Computed values

Formula, Symmetry, Case, Method, Remark, Result
ScAgF4, No. 123, -, HSE06+BSE, -, lowest direct exciton binding energy 1.671 eV; n_BSE(589 nm) 1.698
BaLa2Se3, P-3m1, -, HSE, -, E_form -2.22 eV per atom
Pd5Ni, P4/mmm, -, HSE, "doubtful: the run may have ended in a false, metastable or unconverged electronic or spin state", lowest optical-branch frequency at the BZ center (negative for an imaginary mode) -152.7 cm⁻¹
CrCuTe4, No. 10, -, MS0, -, calculated E_g 0.00 eV
Ru3Si, P4/mmm, -, DFT-LDA, -, electronic DOS in a window of about ±0.2 eV centered on the Fermi energy 0.628 states/eV per atom; average electron speed at the Fermi level 4.728 10⁵ m/s
Ta2Nb2Pt, No. 8, -, GGA-PBEsol, -, electronic DOS in a window of about ±0.2 eV centered on the Fermi energy 0.785 states/eV per atom
ScPtAg2, No. 123, P = 10 GPa, HSE, -, mean atomic volume 16.4 Å3/atom
V2MoSi, No. 40, -, GGA-PBEsol, -, mean atomic volume 13.1 Å3/atom
Ti5CuAl4, P4/mmm, -, DFT-LDA, doubtful: it includes the strain energy of another functional's geometry, E_form -0.36 eV per atom
La3Zn2Ga, No. 123, under biaxial strain of +1.5% in the (100) plane, GGA-PBEsol, -, lowest optical-branch frequency at the BZ center (negative for an imaginary mode) 58.27 cm⁻¹
WSi2C3, P3m1, -, HSE, -, calculated E_g 0.00 eV
BaCa4Cd, No. 123, -, AM05, -, electronic DOS in a window of about ±0.2 eV centered on the Fermi energy 1.067 states/eV per atom; Hill-averaged shear modulus G_H 10.18 GPa; Young's modulus E in the Hill approximation 26.87 GPa; transverse wave speed c_T in a polycrystalline solid 1.829 km/s; Debye temperature from elastic constants 182.5 K